Computed values

Task: estimate the r2SCAN result for tetragonal Bi2MgNi2Zr (101) (I-42d) (outermost layer half a plane of Ni, subsurface MgBi).
Answer: surface energy per unit area 1.26 J m⁻²

Q: What does r2SCAN give for triclinic N9ScTi9 (-121) (P-1) (outermost layer N9ScTi9, subsurface N9ScTi9)?
A: The surface energy per unit area is 1.56 J m⁻².

Task: estimate the r2SCAN result for the (100) surface of Y3Co (Pnma) (ending in 2 Y over Co).
Answer: surface energy per unit area 1.14 J m⁻²

Q: What does r2SCAN give for rhombohedral ordered Ga1.5Al0.5O3 (10-11) (R-3) (outermost layer AlO, subsurface O)?
A: The surface energy per unit area is 1.86 J m⁻².

Q: What does r2SCAN+rVV10 give for the (100) surface of β-PtI2 (P21/c) (ending in I over Pt, I and I)?
A: The surface energy per unit area is 0.31 J m⁻².

Task: estimate the r2SCAN result for hexagonal BCo4Tm (10-11) (P6/mmm) (outermost layer half a plane of Tm, subsurface Co).
Answer: surface energy per unit area 2.31 J m⁻²

Q: What does r2SCAN give for orthorhombic AuEu2Ge3 (001) (Fmmm) (outermost layer half a plane of Eu, subsurface 2 Ge)?
A: The surface energy per unit area is 1.02 J m⁻².

Task: estimate the r2SCAN+rVV10 result for the (20-1) surface of InTeI (P21/c) (ending in I over Te and In).
Answer: surface energy per unit area 0.18 J m⁻²

Task: estimate the r2SCAN+U result for trigonal Mn2O6Ti (0001) (P-31m) (outermost layer half a plane of Ti, subsurface 3 O).
Answer: surface energy per unit area 1.15 J m⁻²

Task: estimate the r2SCAN result for the (100) surface of rock-salt CaS (Fm-3m) (ending in CaS over CaS).
Answer: surface energy per unit area 0.51 J m⁻²

Task: estimate the r2SCAN result for monoclinic GaNa3S3 (10-2) (P21/c) (outermost layer Na, subsurface Na).
Answer: surface energy per unit area 0.32 J m⁻²

Task: estimate the r2SCAN+rVV10 result for monoclinic Ba2GaLiS4 (001) (P21/m) (outermost layer Ba, subsurface S).
Answer: surface energy per unit area 0.68 J m⁻²